crystal; space group; case; theory; remark; result
IrSeF; P3m1; on the lattice of IrSF; PET-MAD-S 1.6+D3(BJ) (machine-learned potential); -; "shear modulus (Hill average) 33.44 GPa; Young's modulus (Hill average) 89.65 GPa; elastic constant C11 205.4 GPa; elastic constant C12 106.6 GPa; elastic constant C13 66.37 GPa; elastic constant C33 81.28 GPa"
Ti₂Ag₂ZnF₁₄; C2/m; -; SevenNet-l3i5 (machine-learned potential); -; "shear modulus (Hill average) 26.20 GPa; Young's modulus (Hill average) 70.31 GPa; Poisson's ratio (Hill average) 0.342; longitudinal speed of sound in a polycrystal 5.208 km/s; transverse speed of sound in a polycrystal 2.554 km/s; elastic Debye temperature 354.4 K"
MnCoPd₂Pt₈; I4mm; -; MACE-MPA-0 (machine-learned potential); -; "shear modulus (Hill average) 65.84 GPa; Young's modulus (Hill average) 179.6 GPa; elastic constant C11 277.6 GPa; elastic constant C12 196.0 GPa; elastic constant C13 189.4 GPa; elastic constant C33 277.6 GPa"
Ni₂CuSn; P4/mmm; -; PET-OMat-S (machine-learned potential); -; "shear modulus (Hill average) 56.90 GPa; Young's modulus (Hill average) 151.2 GPa; elastic constant C11 209.4 GPa; elastic constant C12 104.6 GPa; elastic constant C13 125.3 GPa; elastic constant C33 192.0 GPa"
TiAg; I4₁/amd; -; EAM (force field); -; "shear modulus (Hill average) 30.41 GPa; Young's modulus (Hill average) 83.73 GPa; energy relative to the P4/mmm structure 0.78 meV/atom; Poisson's ratio (Hill average) 0.377; longitudinal speed of sound in a polycrystal 4.587 km/s; transverse speed of sound in a polycrystal 2.041 km/s"
Nb12As3P; Fm-3; -; PET-MAD-S 1.6 (machine-learned potential); -; "shear modulus (Hill average) 83.94 GPa; Young's modulus (Hill average) 212.0 GPa; elastic constant C11 282.9 GPa; elastic constant C12 82.28 GPa; elastic constant C44 74.52 GPa; Poisson's ratio (Hill average) 0.263"
ZnAuSb; P6₃mc; -; MACE-MPA-0 (machine-learned potential); -; "shear modulus (Hill average) 9.56 GPa; Young's modulus (Hill average) 27.25 GPa; elastic constant C11 70.43 GPa; elastic constant C12 53.13 GPa; elastic constant C13 51.94 GPa; elastic constant C33 91.38 GPa"
Y2ZnSnN4; Pm; -; PET-OMAD-S (machine-learned potential); -; "shear modulus (Hill average) 31.13 GPa; Young's modulus (Hill average) 83.90 GPa; Poisson's ratio (Hill average) 0.347; longitudinal speed of sound in a polycrystal 4.886 km/s; transverse speed of sound in a polycrystal 2.362 km/s; elastic Debye temperature 316.7 K"
MnCr₂SnSe₆; R3; -; MACE-MPA-0 (machine-learned potential); -; "shear modulus (Hill average) 24.26 GPa; Young's modulus (Hill average) 63.54 GPa; elastic constant C11 92.69 GPa; elastic constant C12 41.54 GPa; elastic constant C13 40.96 GPa; elastic constant C33 71.95 GPa"
Ag₅Cu₂Au; Amm2; -; MACE-MPA-0 (machine-learned potential); -; "shear modulus (Hill average) 25.59 GPa; Young's modulus (Hill average) 70.36 GPa; highest zone-centre vibration of the computed cell 182.9 cm⁻¹; energy relative to the Pmm2 order 18.14 meV/atom; Poisson's ratio (Hill average) 0.375; longitudinal speed of sound in a polycrystal 3.447 km/s"
ScHOSe; P21/m; on the lattice of LuHOSe; SevenNet-0 (machine-learned potential); -; "shear modulus (Hill average) 19.73 GPa; Young's modulus (Hill average) 52.62 GPa; Poisson's ratio (Hill average) 0.334; longitudinal speed of sound in a polycrystal 4.636 km/s; transverse speed of sound in a polycrystal 2.315 km/s; elastic Debye temperature 307.5 K"
Y₄Ag₃Hg; P4/mmm; -; PET-MAD-S 1.6 (machine-learned potential); -; "shear modulus (Hill average) 28.06 GPa; Young's modulus (Hill average) 73.60 GPa; elastic constant C11 93.11 GPa; elastic constant C12 50.54 GPa; elastic constant C13 51.28 GPa; elastic constant C33 93.21 GPa"
TaRuFeTl; F4̄3m; -; HSE06; -; "shear modulus (Hill average) 113.4 GPa; Young's modulus (Hill average) 291.3 GPa; elastic constant C11 348.1 GPa; elastic constant C12 163.4 GPa; elastic constant C44 130.1 GPa; Poisson's ratio (Hill average) 0.284"
W₅Mn₃; I4/mmm; -; r2SCAN; doubtful; "shear modulus (Hill average) 83.18 GPa; Young's modulus (Hill average) 222.1 GPa; elastic constant C11 335.5 GPa; elastic constant C12 149.5 GPa; elastic constant C13 183.9 GPa; elastic constant C33 316.9 GPa"
CrNb₃C₂N₂; P3m1; -; MACE-MPA-0 (machine-learned potential); -; "shear modulus (Hill average) 104.2 GPa; Young's modulus (Hill average) 279.5 GPa; elastic constant C11 450.8 GPa; elastic constant C12 211.3 GPa; elastic constant C13 190.7 GPa; elastic constant C33 552.1 GPa"
Ir₂HgGa; Fm3̄m; -; PET-MAD-S 1.6 (machine-learned potential); -; "shear modulus (Hill average) 9.70 GPa; Young's modulus (Hill average) 28.64 GPa; elastic constant C11 233.7 GPa; elastic constant C12 180.3 GPa; elastic constant C44 4.14 GPa; Poisson's ratio (Hill average) 0.476"
TaRuNi4; F-43m; -; SevenNet-0 (machine-learned potential); -; "shear modulus (Hill average) 67.84 GPa; Young's modulus (Hill average) 185.0 GPa; elastic constant C11 290.9 GPa; elastic constant C12 194.3 GPa; elastic constant C44 85.14 GPa; Poisson's ratio (Hill average) 0.364"
BaSrSTe; R3m; -; PET-MAD-S 1.6+D3(BJ) (machine-learned potential); -; "shear modulus (Hill average) 24.85 GPa; Young's modulus (Hill average) 62.03 GPa; elastic constant C11 70.79 GPa; elastic constant C12 22.65 GPa; elastic constant C13 29.11 GPa; elastic constant C33 66.02 GPa"
MnPtSe₄; C2/m; -; r2SCAN+rVV10; -; "shear modulus (Hill average) 21.02 GPa; Young's modulus (Hill average) 53.21 GPa; largest spin moment on one atom 3.482 μB; Poisson's ratio (Hill average) 0.266"
Y₂CF₂; P3̄m1; -; r2SCAN; -; "shear modulus (Hill average) 75.52 GPa; Young's modulus (Hill average) 188.7 GPa; elastic constant C11 229.8 GPa; elastic constant C12 77.77 GPa; elastic constant C13 82.86 GPa"
CaSe; P6₃/mmc; -; r2SCAN; -; "shear modulus (Hill average) 33.71 GPa; Young's modulus (Hill average) 83.04 GPa; elastic constant C11 91.97 GPa; elastic constant C12 34.15 GPa; elastic constant C13 23.12 GPa"
Ga5Al2N5Sb2; R3m; -; MACE-MPA-0 (machine-learned potential); -; "shear modulus (Hill average) 23.36 GPa; Young's modulus (Hill average) 63.52 GPa; elastic constant C11 163.4 GPa; elastic constant C12 69.00 GPa; elastic constant C13 31.44 GPa; elastic constant C33 111.7 GPa"
KYbSe₂; P6₃/mmc; -; PET-OMat-S (machine-learned potential); -; "shear modulus (Hill average) 23.89 GPa; Young's modulus (Hill average) 58.96 GPa; elastic constant C11 74.63 GPa; elastic constant C12 22.41 GPa; elastic constant C13 18.83 GPa; elastic constant C33 64.65 GPa"
TiNb₄; I4/m; -; PET-MAD-S 1.6 (machine-learned potential); -; "shear modulus (Hill average) 20.87 GPa; Young's modulus (Hill average) 59.19 GPa; elastic constant C11 149.5 GPa; elastic constant C12 105.7 GPa; elastic constant C13 102.8 GPa; elastic constant C33 159.5 GPa"